Calculated properties

Crystal	Space group	Functional	Result
La4Pt3Te	P63/mmc	r2SCAN+rVV10	bulk modulus K 74 GPa
Ca3YPd4	P4/mmm	r2SCAN	theoretical density 6.10 g/cm3; signed distance to the hull of all other phases (positive above) 2 meV per atom; atomization energy per atom 4.08 eV/atom; Fermi-level density of states 0.33 per eV per atom
ordered Mn2Ga0.5Al2.5	C2/m	r2SCAN	theoretical density 4.66 g/cm3; signed distance to the hull of all other phases (positive above) 67 meV per atom; atomization energy per atom 3.58 eV/atom; Fermi-level density of states 0.42 per eV per atom
CaLa4Si3O13	P-3	Meep, on r2SCAN with the gap of HSE06	193 nm extinction ratio as a wire-grid polarizer 0.7 dB; transmission of the wire grid at 193 nm 93 %